First-principles data

Formula & Case & Functional & Remark & Principal ¹⁴N hyperfine value (smallest in size) [MHz] & Principal ¹⁴N hyperfine value (middle in size) [MHz] & Principal ¹⁴N hyperfine value (largest in size) [MHz] & Core-polarization part of the isotropic ¹⁴N hyperfine coupling [MHz] \\
\hline
c-BN & (C_N–Si_B) defect complex, charge +1, spin 1/2, about C3v symmetry, nucleus: N with 4 B at 1.56 Å, 4.24 Å from the atom with the most spin, mean of 3 alike & DFT-HSE06 & probably depends on the cell's size & -0.27 & -0.27 & 2.78 & -1.01 \\
hexagonal GaN & Rh_Ga, charge 0, spin 1, about C3v symmetry, nucleus: N with 3 Ga at 1.96 Å and 1 Rh at 1.99 Å, 1.99 Å from the atom with the most spin & DFT-HSE06 & - & 0.14 & 0.14 & -4.07 & 0.30 \\